- lead selenide (Pb2Se5) (P2_12_12, no. 18), carriers: electrons, level: amset, length: 12, thickness: 3, oxide: 0.7, gates: 2, supply: 0.6, off: -8: DEVSIM, from AMSET on r2SCAN's bands on-state drain current per unit width of the n-channel device 446 μA/μm
- WZ gallium arsenide, carriers: electrons, level: amset-hse06, length: 16, thickness: 5, oxide: 1, gates: 2, supply: 0.7, off: -8, mobility: 2130: a transistor's simulation (drift-diffusion, with an input set by hand) (remark: with a chosen input) on-state drain current per unit width of the n-channel device 1494 μA/μm, inverse subthreshold slope of the n-channel FET 67 mV per decade, n-MOSFET drain-induced barrier lowering 44 mV/V